Computed values

We ran DFT (PBEsol) on a (001) slab of K2NiF4-type CrO$_{4}$Sr$_{2}$ (6.3 Å film) and found that its work function Φ is 2.56 eV.
We ran DFT (PBEsol) on a (0001) slab of IrMg$_{6}$Pd$_{2}$ (P-3m1) (8.5 Å film) and found that its work function Φ is 3.09 eV.